First-principles data

When Si: silicon with 3 B and 1 Ga added, and 3 Si removed, structure f6c3f0 is calculated with r2SCAN, the ΔE vs. initial structure is -0.60 eV. When HfO2: monoclinic HfO2 with 1 F, 3 O and 1 Si added, and 1 Hf removed, in charge state −1, structure c874a1 is calculated with PBEsol, the ΔE vs. initial structure is 0.06 eV.